NSn2Sr4 [I4_1/amd] by r2SCAN meta-GGA → ΔH_f -0.73 eV per atom
BiCdSe2I [C2/m] by r2SCAN+rVV10 → ΔH_f -0.58 eV per atom
SiTi5 [P-62m] by r2SCAN meta-GGA → ΔH_f -0.25 eV per atom
Sc4Ni2PdZn [R-3m] by r2SCAN meta-GGA → ΔH_f -0.54 eV per atom